With OFR2, we obtain for Pd4Ge (Cmmm, #65) an electronic density of states near the Fermi level (within about 0.4 eV) of 0.493 states/eV per atom.
With GGA-PBEsol, we obtain for Mo3S3Br (R-3, #148) an electronic density of states near the Fermi level (within about 0.4 eV) of 0.471 states/eV per atom.
With GFN1-xTB (tight binding), we obtain for ReMoW2S8 (Imm2, #44) an electronic density of states near the Fermi level (within about 0.4 eV) of 0.223 states/eV per atom.
Calculations on a neutral vacant copper site (next to 3 Al and 6 Y) in AlCuY (P-62m, #189) (periodic cell with 27 atoms) with GGA-PBEsol yield an electronic density of states near the Fermi level (within about 0.4 eV) of 0.609 states/eV per atom.
With HSE12, we obtain for Li substituting for Pd in Fe2RhPd (P4/mmm) (1 in 8) an electronic density of states near the Fermi level (within about 0.4 eV) of 0.272 states/eV per atom, a cell spin magnetic moment of 0.000 μB and a max. atomic spin moment m_s of 3.724 μB.
With vdW-DF3-opt2, we obtain for TaZr2Ba3O9 (P-3m1, #164) an electronic density of states near the Fermi level (within about 0.4 eV) of 0.186 states/eV per atom.
With BEEF-vdW, we obtain for a germanium-on-silicon substitution (site 1 of 2) in hexagonal Pt2Si (16.7% Ge doping) an electronic density of states near the Fermi level (within about 0.4 eV) of 0.227 states/eV per atom.
With optPBE-vdW, we obtain for a tantalum-on-scandium substitution in Ga2Cu2ScY (P-3m1, #164) (substitution level 1/6) an electronic density of states near the Fermi level (within about 0.4 eV) of 0.598 states/eV per atom.
With HSE, we obtain for a neutral gallium-on-platinum antisite (site 1 of 3) in GaZn3Pt4Ca2 (P-4m2, #115) (periodic cell with 30 atoms) an electronic density of states near the Fermi level (within about 0.4 eV) of 0.311 states/eV per atom.
With r²SCAN, we obtain for a neutral vacant palladium site (site 2 of 3) in ZnCuPd3 (Cmcm, #63) (periodic cell with 30 atoms) an electronic density of states near the Fermi level (within about 0.4 eV) of 0.457 states/eV per atom.
With optB86b-vdW, we obtain for Sn2Si5C (Pm) an electronic density of states near the Fermi level (within about 0.4 eV) of 0.228 states/eV per atom.
Calculations on a lead-on-lanthanum substitution in LTO NiLa2O4 (12.5% Pb doping) with MS0 yield an electronic density of states near the Fermi level (within about 0.4 eV) of 0.043 states/eV per atom and a spin polarisation near the Fermi level of 99.94 %.
Calculations on a rhodium-on-tantalum substitution in rock-salt TaC (substitution level 1/16) with vdW-DF-cx yield an electronic density of states near the Fermi level (within about 0.4 eV) of 0.367 states/eV per atom.
Calculations on a gallium-on-tin substitution in BiSnLa6 (P4/mmm, #123) (substitution level 1/4) with GGA-PBEsol yield an electronic density of states near the Fermi level (within about 0.4 eV) of 1.196 states/eV per atom.
Calculations on NbTaCN (P3m1, #156) with r²SCAN yield an electronic density of states near the Fermi level (within about 0.4 eV) of 0.486 states/eV per atom.
Calculations on a neutral scandium-on-lanthanum antisite in GaAgScLa (F-43m, #216) (periodic cell with 32 atoms) with BLYP yield an electronic density of states near the Fermi level (within about 0.4 eV) of 0.953 states/eV per atom.
Calculations on CoNi3Al2 (P4mm) with r²SCAN yield an electronic density of states near the Fermi level (within about 0.4 eV) of 0.607 states/eV per atom, a spin polarisation near the Fermi level of -17.02 % and a max. atomic spin moment m_s of 1.641 μB.
Calculations on a lithium-on-magnesium substitution in AlYMgGe2 (P3m1, #156) (11.1% Li doping) with r2SCAN+SOC yield an electronic density of states near the Fermi level (within about 0.4 eV) of 0.132 states/eV per atom.
With HSE, we obtain for MnAl2 (Cmcm) (remark: not the ground state) an electronic density of states near the Fermi level (within about 0.4 eV) of 0.381 states/eV per atom, a spin polarisation near the Fermi level of -15.98 % and a max. atomic spin moment m_s of 3.977 μB.
With optB88-vdW, we obtain for AgZr2S4 (I41/amd, #141) an electronic density of states near the Fermi level (within about 0.4 eV) of 0.411 states/eV per atom.
Calculations on an antimony-on-silicon substitution (4-fold site) in AlNi4Ca2Si3 (C222, #21) (substitution level 1/9) with r2SCAN+SOC yield an electronic density of states near the Fermi level (within about 0.4 eV) of 0.575 states/eV per atom.
With MS0, we obtain for a neutral native nickel interstitial in AlNiPd4P (P4/mmm, #123) (periodic cell with 28 atoms) an electronic density of states near the Fermi level (within about 0.4 eV) of 0.381 states/eV per atom.
Calculations on InHf2Te4 (P2/m, #10) with r2SCAN+SOC yield an electronic density of states near the Fermi level (within about 0.4 eV) of 0.434 states/eV per atom.
Calculations on Ni substituting for Rh in IrRhIn2 (P4/mmm) (1 in 8) with TM yield an electronic density of states near the Fermi level (within about 0.4 eV) of 0.452 states/eV per atom.